At the RPBE + transition-state theory with r2SCAN vibrations level, a Sc self-interstitial (Sc_i) in cubic Al3Sc (Pm-3m) (remark: the same calculation in r2SCAN missed its lab check on diffusion in compounds; its lowest form is Sc on Al's site plus Al interstitial) shows a log10 D_d (D_d in cm²/s, diffusivity of the defect itself, T = 300 °C) of -9.0.
According to ωB97M-V//ωB97X-D3(BJ), the silyl-transfer reaction MoOCl3 + Si2H6 → MoO(SiH3)Cl2 + SiH3Cl in the gas phase (remark: not checked against measurements) has a 298 K reaction enthalpy of -37.7 kJ mol⁻¹, a Δ_rG(100 °C, 1 bar) of -36.8 kJ mol⁻¹, a Δ_rG(200 °C, 1 bar) of -36.4 kJ mol⁻¹, a Δ_rG(300 °C, 1 bar) of -36.0 kJ mol⁻¹ and a Δ_rG(400 °C, 1 bar) of -35.6 kJ mol⁻¹.
At the r²SCAN level, an O atom (bonded to 3 Ga; 2.91 Å from the defect) at an O vacancy (charge 0; the missing O was bonded to 3 Ga; nearest metals Ga at 1.4 Å, Ga at 1.6 Å, Ga at 2.3 Å, Ga at 3.4 Å and Zn at 3.4 Å) in gallium zinc oxide (amorphous, 2 Ga per 1 Zn) (remark: such values missed their lab check; a learned potential made the glass) shows a C_Q (e²qQ/h) of ¹⁷O of 5.25 MHz and an electric field gradient asymmetry parameter of 0.88.
According to r2SCAN+rVV10, AlMe2Cl adsorbed on α-cristobalite SiO2(101) with 4.9 Si-H per nm² (coverage 0.61 per nm², intact) has a d_min(Al_ads-O_surf) of 2.12 Å, a largest change in Al-Cl bond length on adsorption of 0.038 Å and a largest change in Al-C bond length on adsorption of 0.019 Å.
According to r²SCAN, an O atom (bonded to 4 In; 3.59 Å from the defect) at an O vacancy holding one H (charge -1; as H on metal; the missing O was bonded to 3 In; nearest metals In at 1.4 Å, In at 1.9 Å, In at 2.3 Å, In at 3.1 Å and In at 3.8 Å) in In2O3 in the amorphous phase (remark: such values missed their lab check; a learned potential made the glass; metals trap two of the electrons, and in HSE06 such forms are almost never as stable as charge +1) has a C_Q (e²qQ/h) of ¹⁷O of 2.49 MHz and an electric field gradient asymmetry parameter of 0.09.
According to ωB97X-D3(BJ), gaseous Hf(MeCp)2Me (name: methylbis(methylcyclopentadienyl)hafnium) has a ZPE of 7.068 eV.
According to scalar-relativistic ωB97M-V, an isolated pair of neutral H and Li atoms (lowest electronic state found, spin-unrestricted) (remark: unlike r2SCAN's) has a net number of unpaired spins at a separation of 0.45 Å of 2.
At the RPBE//rev-vdW-DF2 level, the reaction Ta((CH3)3CN)(NH3)* → Ta((CH3)3CN)* + NH3* on N-terminated ε-TaN(10-11) (remark: this method puts whole depositions too far uphill) shows a reaction energy with each species adsorbed separately of -0.24 eV.
At the r²SCAN level, the Al_Hf substitution in the TaN(001)/amorphous HfO2/TaN(001) sandwich containing 4.8 extra O per nm² (2.7 Å from the outermost atomic plane of the electrode at interface 1, coordinated by 1 N and 6 O, 8.0×10¹³ cm⁻²) (remark: one site in one model; includes a wider rearrangement of the stack; only its sign was checked against measurements) shows an electron barrier shift (positive for an increase in effective work function) of 0.11 eV.
At the r2SCAN-D4//ωB97X-D3(BJ) level, the gas-phase dissociation B(OH)3 → B(OH)2 + OH (remark: not checked against measurements) shows a D_0 of 6.03 eV.
According to harmonic transition-state theory on r2SCAN+rVV10//rev-vdW-DF2, the reaction NH3* + O* → NH2* + OH* on Si-terminated PtSi(011) (axes b < a < c) (remark: the same calculation in rev-vdW-DF2 missed its lab check on barriers; no saddle, as the path falls straight to the products) has a base-10 logarithm of the per-site reverse rate constant in s⁻¹ at 300 °C and unit coverages of 1.5.
According to HISS, a vacant Si site near the boundary between Si3N4 and a Si(001) substrate (distance to interface 2: 9.3 Å, within Si, site coordination: 4 Si, Fermi level: Si VBM, reference phase: Si) (remark: one site in one model; a nearby site is lower; a lower state of another sort isn't counted; not checked against measurements) has a defect formation energy in charge state +2 of 4.15 eV, a defect formation energy in charge state +1 of 4.26 eV and a defect formation energy in charge state 0 of 4.77 eV.
According to HSE06 + Boltzmann transport with a constant mean free path, Zr2SnC MAX phase (P63/mmc) (crystal structure from r2SCAN) (remark: not checked against measurements) has an orbital MR (B ⊥ I, Bλ = 100 T nm, three-axis average) of 0.72 %, an orbital MR (B ⊥ I, Bλ = 1000 T nm, three-axis average) of 25 %, an orbital magnetoresistance with field parallel to current (average of three axes, B times mean free path = 100 T nm) of 0.31 % and an orbital magnetoresistance with field parallel to current (average of three axes, B times mean free path = 1000 T nm) of 7.3 %.
According to ωB97M-V/SMD//B3LYP-D4, the aqueous oxidation of the Ge-Si bond of GeH(SiH3)F-SiH3 (a cluster model of SiGe) by H2O2 (3 further explicit waters, etchant at 1 mol/L, multistep oxidation) (remark: this method missed its lab check) has a reactant complex (RC) electronic energy relative to infinitely separated reactants of -33.6 kJ mol⁻¹, an electronic energy ΔE of transition state 1 (2 hydrogen transfers and Si–O bond formation) referenced to the free reactants of 27.1 kJ mol⁻¹, an electronic energy of the first intermediate relative to the separated reactants (with the bond whole) of 24.4 kJ/mol, an electronic energy of the second intermediate relative to the separated reactants (with the bond broken and nothing in its place) of 14.8 kJ/mol, an electronic energy of the third transition state relative to the separated reactants (Ge-O forms, O-O breaks and 2 H transfers) of 44.0 kJ/mol and a ΔE_elec of the product complex vs. separated reactants of -484.8 kJ mol⁻¹.
According to r2SCAN+rVV10 on rescaled rev-vdW-DF2 geometries, In_Rh in Rh(110) (site depth 5.2 Å) (remark: the same calculation in rev-vdW-DF2 missed its lab check on pure metals) has a substitutional impurity formation energy (μ_In set by gaseous InH3 minus 3/2 H2, μ_Rh by bulk solid Rh) of -2.45 eV.
According to LAK on r2SCAN geometries, an In atom (neighbours O at 2.03, 2.06, 2.09 and 2.14 Å; nearest metal Zn at 3.19 Å; 5.13 Å from the defect) at an O vacancy (charge +1; the missing O was bonded to 4 Zn; nearest metals Zn at 1.9 Å, Zn at 2.0 Å, Zn at 2.3 Å, Zn at 2.5 Å and Zn at 2.6 Å) in amorphous oxide with a metal composition of In:Ga:Zn = 1:3:6 (remark: a learned potential made the glass; it may ionize in a larger cell; this form is never the stable one in HSE06) has a s-like net spin within the atom's PAW radius of 0.005 electrons, a spin-up minus spin-down p occupancy of the atom's PAW sphere of 0.001 electrons and a spin-up minus spin-down d occupation in the atom's PAW sphere of 0.000 electrons.
At the BEEF-vdW on rescaled rev-vdW-DF2 geometries level, O diffusion from a deeper to a shallower site at Al/Ir-terminated IrAl(110) (adsorbate density 9.8 O nm⁻² (5/cell), subsurface-to-surface path of the weakest-bound atom between its lowest-energy sites, initial depth up to 2.15 Å, remaining adsorbates on the surface) (remark: not checked against measurements; the saddle leads to a state with another adatom moved) shows an overall energy barrier without zero-point correction of 0.22 eV.
According to r2SCAN+rVV10, polar orthorhombic (Pca21) Hf0.5Zr0.5O2 with Ce on 6.25% of the cation sites (coherently strained (001) film, +2% biaxial, disorder represented by one Hf15Zr15Ce2O64 quasirandom cell, single ferroelectric domain, 1-axis long, 3-axis parallel to the fluorite-referenced polarization) (remark: not checked against measurements) has a piezoelectric charge constant d33,f of a clamped film, perpendicular to the film plane of -6.52 pm/V.
At the r2SCAN-D4//ωB97X-D3(BJ) level, the gas-phase oxygen transfer WO3 + CO → WO2 + CO2 (remark: the same calculation in ωB97M-V missed its lab check on transition metals' reaction enthalpies; spin-contaminated) shows a 298 K reaction enthalpy of 37.0 kJ mol⁻¹.
According to RPBE on rescaled PBEsol geometries, the step edge parallel to [1-10] between (110) terraces of cubic NiAl (Pm-3m) (vicinal (4 4 -1), terrace width = 11.4 Å, step height = 1 layer, unreconstructed, minimum-energy edge termination (PBEsol, midpoint μ), CN_min = 7 (Al), Al excess vs bulk + terraces = 0.5 atoms/period) (remark: such dipoles came out smaller than the few measured ones) has a step-induced dipole moment μ per edge repeat (μ > 0 lowers the work function) of 0.186 D.
At the HSE06 on r2SCAN+rVV10 geometries level, t-phase ZrO2 (P42/nmc) with 18.8% Lu (cation-site basis) and 4.69% compensating O vacancies (O-site basis) (stress-free, Zr26Lu6O61 SQS supercell, one configuration) (remark: not checked against measurements; nearer to cubic than to tetragonal) shows a calculated energy gap (counting any defect levels) of 5.41 eV.
According to optB88-vdW//rev-vdW-DF2, Mo(N(CH3)2)2 adsorbed on Si-terminated hexagonal MoSi2(10-11) (remark: the same calculation in rev-vdW-DF2 missed its lab check) has an energy of formation from Mo(s), CH4(g), NH3(g) and H2(g) of 2.31 eV.
According to HSE06 on r2SCAN+rVV10 geometries, wurtzite GaN with 16.7% B on the cation sublattice ((0001) film, in-plane biaxial strain +1%, a single quasi-random Ga40B8N48 configuration, best (lowest) unconstrained path found for reversing P in 48 f.u.) has a calculated energy gap (at the transition state) of 3.52 eV.
According to PBE0-D3(BJ), gaseous Zn(CH2Ph)Cl has a dipole moment μ of 2.36 D, an ε_HOMO of -6.72 eV, a calculated HOMO-LUMO energy gap of 5.77 eV, a ZPE of 313.9 kJ mol⁻¹, a standard molar entropy at 298 K of 400 J/(mol K) and an ω of the strongest IR band (harmonic) of 486 1/cm.
At the r2SCAN+rVV10 on rescaled rev-vdW-DF2 geometries level, Al in place of one Ru atom in the top plane of the Al/Ru-terminated RuAl(110) surface (remark: the same calculation in rev-vdW-DF2 missed its lab check on pure metals; the slab may have a lower magnetic state) shows a substitution energy E_sub (Al on the Ru site, elemental solid reference states) of -1.06 eV and a segregation energy relative to the equivalent site 4.2 Å below the surface (negative if this site is favored) of -1.25 eV.
At the HSE06+rVV10 on r2SCAN+rVV10 geometries level, single calcium adatom on suspended monolayer HfS2 (1T polytype) without defects (remark: not checked against measurements; may not be converged; assumes that the spin changes freely) shows an E_b for penetration through the sheet, from the landing site of 5.35 eV.
At the HSE06 ΔSCF on r2SCAN+rVV10 geometries level, a surface Zn atom (bonded to 4 O; 2.6 Å below the adsorbate-free surface's top heavy atom) beside intact adsorbed ZnCl2 on amorphous InGaZnO4 with 6.9 OH groups/nm² (areal coverage of 0.86 per square nanometer) (remark: its lab check passed, but had no case like this; one small patch, and a learned potential made the glass; the surface is metastable, as it has a lower form; its calibration, in a metal, may not carry over; a bond of the surface opens) shows a BE(Zn 2p3/2) relative to E_vac of the surface prior to adsorption (single-line experimental calibration) of 1026.02 eV.
At the LDA on r2SCAN+rVV10 geometries level, a free-standing (001) film of 6 cation layers cut from polar orthorhombic (Pca21) Hf0.5Zr0.5O2 (polar axis c, Hf and Zr in alternate planes, 1×2 cell, with 2 × (OH⁻ added on the positive face and H⁺ added on the negative face), doped with 2 La for Hf and 1 O vacancy per 53 Å² cell, dopants in the outermost cation layer at the polarization's negative face) (remark: not checked against measurements) shows a La doping energy ΔE with uptake of La2O3 (hexagonal) and release of HfO2 (monoclinic) of -0.773 eV per La.
At the LC-ωPBE-D3(BJ)/SMD//B3LYP-D4 level, Si-Si bond cleavage in Si(OH)3-SiH3 (a cluster model of silicon) by OH⁻ in aqueous solution (1 further explicit water, etchant at 1 mol/L, associative path) (remark: this method missed its lab check; with so few waters the separated reactants lie too high, so the etchant seems too reactive) shows a ΔG‡ at 25 °C (maximum rise in G from the reactants or any prior minimum) of 47.0 kJ mol⁻¹ and a log10 of the pseudo-first-order Eyring rate constant per bond in s⁻¹ at 25 °C and 1 mol/L etchant of 4.6.
According to r²SCAN, an O atom (bonded to 4 In; 3.45 Å from the defect) at an O vacancy (charge +2; the missing O was bonded to 4 In; nearest metals In at 2.1 Å, In at 2.3 Å, In at 2.7 Å, In at 2.9 Å and In at 3.2 Å) in amorphous In-Ga-Zn oxide (In:Ga:Zn = 10:1:1) (remark: such values missed their lab check; a learned potential made the glass) has a C_Q (e²qQ/h) of ¹⁷O of -2.49 MHz and an electric field gradient asymmetry parameter of 0.81.
At the r²SCAN level, a non-defective Si–O linkage near the a-SiO2/a-InGaZnO4 heterointerface (model 2) (2.1 Å into the amorphous SiO2 from interface 1, total charge 0, reaction: Si-O + H2O → Si-OH + H-O) (remark: one path at one site in one model; may include a change elsewhere in the stack; not checked against measurements) shows a forward barrier height of 1.68 eV, an E_TS − E_FS of 1.13 eV and an energy of the final state relative to the initial state of 0.55 eV.
At the HSE06 + Boltzmann transport with a constant mean free path level, rock-salt YBi (Fm-3m) (r2SCAN structure) (remark: not checked against measurements; without dispersion, so weakly bound layers or chains may lie too far apart) shows an orbital MR (B ⊥ I, Bλ = 100 T nm, three-axis average) of 1.9 %, an orbital MR (B ⊥ I, Bλ = 1000 T nm, three-axis average) of 110 %, an orbital magnetoresistance with field parallel to current (average of three axes, B times mean free path = 100 T nm) of 0.12 % and an orbital magnetoresistance with field parallel to current (average of three axes, B times mean free path = 1000 T nm) of 1.6 %.